DFT results

PBEsol run on SiC (P63/mmc) finished: a = 2.859 Å, c-axis length = 4.746 Å, density ρ = 3.963 g/cc, avg. NN distance rNN = 2.033 Å, smallest interatomic separation = 2.033 Å [observed: SiC (phase not stated): density 3.211 g/cm³ (black abrasive grain, 98.7% SiC)]
revPBE run on rock salt scandium bismuthide, (110) slab, 12.6 Å film (remark: doubtful: it includes the strain energy of another functional's geometry) finished: E_surf = 0.78 J/m²
r2SCAN0 run on MgCdZn4O6 (P3m1), neutral zinc monovacancy (site 1 of 4), 36-atom cell (remark: doubtful: the moment doesn't fit the electron count, so bands are partly filled on this k-mesh) finished: calculated largest Eg near the Fermi energy = 1.105 eV, calculated energy gap between occupied and unoccupied states = 0.000 eV, total magnetic moment per cell = 1 Bohr magnetons, maximum site-projected spin moment = 0.374 Bohr magnetons
r²SCAN run on ordered Mg1.5Zn0.5In (P-62m) finished: lowest zone-center optical phonon frequency (negative if imaginary) = 69.00 cm⁻¹
PBE+D3(BJ) run on ordered W0.5Mo0.5S1.5Te0.5 (P3m1), bismuth-on-tungsten substitution (next to 3 S and 3 Te), 1 in 6 finished: substitution energy = 4.56 eV
LDA run on Pb6S3SeTe2 (P2/m), (110) slab, 11.5 Å film (remark: doubtful: it includes the strain energy of another functional's geometry) finished: E_surf = 0.56 J/m²
rSCAN run on hafnium silicate (HfSiO4) (P21/c), (001) slab, 10.0 Å film finished: calculated bandgap energy = 3.84 eV [observed: bulk HfSiO4 (amorphous): band gap 6.0 eV]
PBE run on ordered Ge2.5Si0.5N4 (Pm), aluminum-on-germanium substitution (site 1 of 5), 1 in 10 finished: a = 8.072 Å, lattice parameter b = 3.071 Å, c-axis length = 8.053 Å, average distance from the impurity site to the 4 nearest atoms = 1.864 Å, relative change in volume per atom = 0.305 %
PBEsol run on hexagonal diamond silicon (P63/mmc), (10-10) slab, 16.6 Å film, hydrogen-capped finished: nucleus-to-nucleus film thickness excluding hydrogen atoms = 14.31 Å, smallest separation between two non-hydrogen atoms = 2.343 Å
PBEsol run on Be3Zn3Se3Te2S (P31m) finished: mean atomic volume = 20.8 Å³ per atom
PBE run on NbB, (001) film, about 8 Å thick, with Mo for the outermost Nb finished: avg. NN distance rNN = 2.050 Å, thickness t measured between outermost atomic centres = 6.101 Å, distance from a substituted site to the nearest host atom in the film = 2.266 Å
PBEsol run on C15 MgZn2 (Fd-3m), neutral Zn vacancy, 24-atom cell, Mg-rich finished: formation enthalpy = 0.41 eV
PBE run on ZnZr2 (I4/mmm), (101) slab, 12.6 Å film finished: E_surf = 1.66 J/m²
PBE+D3(BJ) run on Cu2AlGaO4 (P-3m1), (11-20) surface, 5.9 Å film finished: VBM depth below vacuum = 5.00 eV
MACE-MPA-0 (machine-learned potential) run on ScVMnCo (P4mm) finished: lowest zone-center optical phonon frequency (negative if imaginary) = 94.29 cm⁻¹
r²SCAN run on Al2Cu (C2/m), (100) slab, 20.1 Å film finished: work function Φ = 4.27 eV
PBEsol run on Heusler LiPd2Ge (Fm-3m), (110) slab, 6.4 Å film finished: avg. NN distance rNN = 2.520 Å, slab thickness d between the centres of the outermost atoms = 5.101 Å, smallest interatomic separation = 2.412 Å
SevenNet-0 (machine-learned potential) run on TiNbSi4 (F222) (remark: without LO-TO splitting) finished: highest-frequency Γ mode without LO–TO splitting = 336 cm⁻¹
optB88-vdW run on ordered Zr0.25Hf0.75O2 (C2/m) finished: ΔEf = -3.85 eV per atom
PBE run on Sr3CrN3 (P63/m), (0001) slab, 7.9 Å film (remark: doubtful) finished: avg. NN distance rNN = 2.121 Å, slab thickness d between the centres of the outermost atoms = 5.160 Å, smallest interatomic separation = 1.727 Å
AM05 run on CuZnO2 (P3m1) (remark: doubtful: it includes the strain energy of another functional's geometry) finished: ΔEf = -0.82 eV per atom
HSE06 run on ordered Hg0.5Zn0.5S0.5Se0.5 (P3m1) finished: calculated bandgap energy = 1.14 eV
PBEsol run on NiCu5 (C2/m) finished: electronic density of states near the Fermi level (within about 0.2 eV) = 0.420 states/eV per atom
PBEsol run on In2PAs (R-3m), (11-20) surface, 5.9 Å film finished: E_surf = 0.81 J/m²